Computed values

r²SCAN+U run on Co3(SeO3)3·H2O [P-1] finished: E_hull = 0.0 meV/atom, mass per unit volume = 4.15 g/cm³